According to HSE06+D3(BJ), monoclinic W3MoSe7Te (#6) has a computed widest DOS gap near the Fermi level EF of 1.361 eV and a computed energy separation between the highest filled and lowest empty states of 1.361 eV.

According to GFN1-xTB (tight binding), Cr substituting for W in a sheet of WMo2S6 (1 in 4) has a computed widest DOS gap near the Fermi level EF of 1.069 eV and a computed energy separation between the highest filled and lowest empty states of 1.069 eV.